{"formula": "monoclinic SnGeTe₂(010) slab", "sg": "Cm", "case": "12.9 Å film", "xc": "r2SCAN", "mean distance to the nearest neighbour [Å]": 2.827, "distance between the film's outermost nuclei [Å]": 11.01, "shortest distance between two atoms [Å]": 2.731}
{"formula": "tetragonal SnZnCo₂(110) slab", "sg": "P4/mmm", "case": "4.3 Å film", "xc": "PBEsol", "mean distance to the nearest neighbour [Å]": 2.490, "distance between the film's outermost nuclei [Å]": 3.497, "shortest distance between two atoms [Å]": 2.427}
{"formula": "Sc2InGaO6", "sg": "P-3m1", "case": "(10-10) surface, 11.7 Å film", "xc": "PBEsol", "mean distance to the nearest neighbour [Å]": 2.025, "distance between the film's outermost nuclei [Å]": 10.85, "shortest distance between two atoms [Å]": 1.884}
{"formula": "rhombohedral PbInTe₂(112̄0) slab", "sg": "R3̄m", "case": "9.0 Å film", "xc": "PBE", "mean distance to the nearest neighbour [Å]": 3.007, "distance between the film's outermost nuclei [Å]": 7.367, "shortest distance between two atoms [Å]": 2.880}
{"formula": "rhombohedral ZnCu₃(112̄0) slab", "sg": "R3̄m", "case": "7.6 Å film", "xc": "LDA", "mean distance to the nearest neighbour [Å]": 2.425, "distance between the film's outermost nuclei [Å]": 6.497, "shortest distance between two atoms [Å]": 2.394}
{"formula": "orthorhombic NiCoRu₂(110) slab", "sg": "Pmmm", "case": "8.4 Å film", "xc": "PBEsol", "mean distance to the nearest neighbour [Å]": 2.481, "distance between the film's outermost nuclei [Å]": 6.269, "shortest distance between two atoms [Å]": 2.455}
{"formula": "ilmenite cadmium metastannate(0001) slab", "sg": "R3̄", "case": "20.0 Å film", "xc": "PBEsol", "mean distance to the nearest neighbour [Å]": 2.088, "distance between the film's outermost nuclei [Å]": 17.96, "shortest distance between two atoms [Å]": 2.041}
{"formula": "rhombohedral MgHgTe₂(112̄0) slab", "sg": "R3m", "case": "4.6 Å film", "xc": "r2SCAN", "mean distance to the nearest neighbour [Å]": 2.737, "distance between the film's outermost nuclei [Å]": 2.878, "shortest distance between two atoms [Å]": 2.723}